Compound	System	Method	Remark	Electric quadrupole coupling constant C_Q of the O-17 nucleus [MHz]
amorphous In-Ga-Zn-O (In:Ga:Zn = 2:3:1)	O atom (bonded to 2 In, 1 Ga and 1 Zn; 3.54 Å from the defect) at interstitial H (charge +1; as a hydroxyl; nearest metals Ga at 2.3 Å, Zn at 2.5 Å, In at 2.6 Å, Ga at 3.0 Å and In at 3.2 Å)	HSE06 on r2SCAN geometries	such values missed their lab check; a learned potential made the glass	-2.37